{"compound": "Zn2TlKF6", "space_group": "Fm-3m", "method": "HSE06", "remark": "doubtful: it includes the strain energy of another functional's geometry", "alloy formation enthalpy from the Pm-3m parent compounds KZnF3 and TlZnF3 [meV atom⁻¹]": 1.044}